DFT results

formula & symmetry & case & method & remark & result \\
\hline
Cu2 Ge2 Np1 & I4/mmm & (100) surface, d$_{slab}$ = 6.0 Å & PBEsol & - & density of states within about 0.2 eV of the Fermi level 1.573 states/eV per atom; spin polarisation near the Fermi level 70.98 %; largest spin moment on one atom 3.900 μB \\
Co4 Ni1 Pd1 & P$\bar{6}$m2 & - & PBEsol & - & density of states within about 0.2 eV of the Fermi level 0.796 states/eV per atom; spin polarisation near the Fermi level -59.04 %; shear modulus (Hill average) 108.6 GPa; Young's modulus (Hill average) 281.5 GPa; elastic constant C11 397.6 GPa; elastic constant C12 162.8 GPa \\
Sr1 Zn1 & - & (001) film, ca. 12 Å thick, outermost zinc exchanged for silicon & r2SCAN & doubtful: the cells may differ in a second way, such as a distortion that only some of them made, so their differences needn't come from the stated change & density of states within about 0.2 eV of the Fermi level 0.741 states/eV per atom \\
Nb1 S8 W3 & Pm & sheet, 2L & rVV10 & - & density of states within about 0.2 eV of the Fermi level 0.318 states/eV per atom \\